Calculated properties

CrFe$_{5}$Al$_{2}$ in I4/mmm, ε_[001] = -2.4%, uniaxial by PET-OMat-S (machine-learned potential) → cell volume per atom 11.3 Å³ per atom
W2CoAg in Pmm2, at 2 GPa by MACE-MPA-0 (machine-learned potential) → cell volume per atom 14.7 Å³ per atom
HfSc2PdCu2Zn3 in Amm2, +0.75% biaxial strain in the (001) plane by PET-OMat-S (machine-learned potential) → cell volume per atom 16.7 Å³ per atom
Ti$_{3}$V$_{3}$CN$_{5}$ in P3m1 by MACE-MPA-0 (machine-learned potential) → cell volume per atom 9.2 Å³ per atom
HgZn$_{4}$S$_{2}$Se$_{3}$ in R3m, under biaxial strain of -1.6% in the (10$\bar{1}$0) plane by DFT (r2SCAN) → cell volume per atom 22.3 Å³ per atom
MgCd$_{2}$Hg$_{2}$Te$_{5}$ in Imm2 by PET-OMat-S (machine-learned potential) → cell volume per atom 36.2 Å³ per atom
potassium hydrosulfide (KHS) in Pmm2 by rev-vdW-DF2 → cell volume per atom 20.6 Å³ per atom
MoAu$_{5}$ in P2/m, under biaxial strain of -1.6% in the (001) plane by EAM (force field) → cell volume per atom 17.0 Å³ per atom